DFT results

rev-vdW-DF2 predicts that an ordered monolayer of the thiol C11H24OS (R-SH → RS* + H*, R = 11-hydroxyundecyl, H* on a surface anion) on clean (001) surface of monoclinic WO3 (3.69 molecules per square nanometre, with 2 in the computational cell) (remark: this kind of calculation missed its lab check; protons moved, so the layer isn't quite the equation's product) has a height of the monolayer's topmost atom above that of the uncoated surface, excluding hydrogen atoms of 10.4 angstrom.
PBEsol gives Mg/Ta co-substituted wurtzite GaN with cation-site fractions of 16.7% Mg and 8.33% Ta (σ = 0, monodomain, single SQS configuration, Ga36Mg8Ta4N48) (remark: not checked against measurements) a piezoelectric constant e33 of 1.04 C/m2, a piezoelectric constant e31 of -0.41 C/m2, a piezoelectric constant e15 of -0.26 C/m2 and an effective piezoelectric stress coefficient e31,f of a clamped film of -0.75 C/m2.
r2SCAN predicts that an O atom (bonded to 2 In and 1 Ga; 3.62 Å from the defect) at an O vacancy (charge +2; the missing O was bonded to 3 In; nearest metals In at 2.2 Å, In at 2.3 Å, In at 2.6 Å, Ga at 3.3 Å and Zn at 3.7 Å) in low-density non-crystalline InGaZnO4 (mass density 4.75 g/cm³) (remark: such values missed their lab check; a learned potential made the glass; includes a lasting rearrangement of the glass) has an oxygen-17 quadrupolar coupling C_Q of 5.29 MHz and a quadrupolar asymmetry of 0.58.
r2SCAN gives diffusion of the Ag_{Al}-V_{Al} complex in Al (path: the lowest for long-range travel) (remark: the same calculation in PBEsol missed its lab check) a lowest principal value of the elastic dipole difference, saddle point minus orientation-averaged ground state (positive = expansive) of 0.4 eV, a middle principal value of the elastic dipole difference between the transition state and the orientational average of the ground state, positive for expansion of 0.6 eV and a largest eigenvalue of ΔPij = Pij(saddle) − ⟨Pij(ground state)⟩ averaged over orientations (positive for lattice expansion) of 5.5 eV.
r2SCAN+rVV10 gives zinc-blende Al0.75Sc0.25N doped with 12.5% Zn on the cation sublattice and compensated by 4.17% vacancies on the N sublattice (no applied stress, one SQS realization with cell contents Al30Sc12Zn6N46) an ECN of N of 3.8 and an average bond distance of N to its bonded neighbors of 1.935 angstrom.
transition-state theory on r2SCAN+rVV10 predicts that the reaction Ru(tmm)(CO)3 → Ru(tmm)(CO)2* + CO (Ru(tmm)(CO)3 = tricarbonyl(trimethylenemethane)ruthenium) on O-terminated TiN(111) with 1 ML O on the sites of the next N layer and H on 1/3 of the O atoms (0.93 nm² slab cell, gas phase at 10 Pa) (remark: this method missed its lab check on sticking probabilities; a structure isn't fully relaxed; an approximate top, which may be no true saddle; with estimated vibrations) has a log10 of the net rate per site in s⁻¹ at 150 °C, for this reaction in the absence of competing ones of -13.8, a log10 of the net rate per site in s⁻¹ at 250 °C, for this reaction in the absence of competing ones of -11.3, a log10 of the net rate per site in s⁻¹ at 350 °C, for this reaction in the absence of competing ones of -9.5 and a log10 of the net rate per site in s⁻¹ at 450 °C, for this reaction in the absence of competing ones of -8.2.
r2SCAN+rVV10 predicts that the reaction Ru(dmbd)(CO)3 → Ru(dmbd)(CO)2* + CO* (Ru(dmbd)(CO)3 = tricarbonyl(2,3-dimethylbutadiene)ruthenium) at a full inhibitor layer of ethanol (bound by EtOH → C2H5O* + ½ H2; 4.7 per nm²), less one molecule per cell, on bare Cu(111) slab (A = 1.48 nm² per cell) (remark: an unconfirmed saddle; the inhibitors move aside, over an unknown barrier) has a Bader net atomic charge of the reacting Cu at the saddle point of 0.15 e, a Bader net atomic charge of the reacting Ru at the saddle point of 0.65 e and a Bader net atomic charge of the reacting C at the saddle point of 0.71 e.
PBE0-D3(BJ)//ωB97X-D3(BJ) predicts that the gas-phase dissociative ionization e⁻ + SiMe(OH) → SiMe⁺ + OH + 2 e⁻ (remark: not checked against measurements) has a thermodynamic threshold (T = 0 K) of 12.15 eV.